DFT results

r2SCAN with half a core hole predicts that an O atom (of a hydroxyl; neighbours In at 2.20 Å (which has 4 O), In at 2.25 Å (5 O), In at 2.34 Å (6 O); H at 0.972 Å; 0.97 Å from the defect) at interstitial H (charge +1; as a hydroxyl; nearest metals In at 2.5 Å, In at 2.6 Å, In at 2.7 Å, Zn at 2.9 Å and Ga at 3.2 Å) in amorphous InGaZnO4 of low density (4.75 g/cm³) (1 eV broadening, energy scale calibrated to ZnO's measured peak) (remark: such values missed their lab check; a learned potential made the glass) has an onset of the O K-edge absorption (where the cross-section reaches 0.25 Mb) of 533.33 eV, a centroid of the O K-edge absorption (over 528 to 548 eV) of 539.76 eV, a peak energy of the O K-edge absorption (1st of 2 peaks) of 535.8 eV and a peak energy of the O K-edge absorption (2nd of 2 peaks) of 538.4 eV.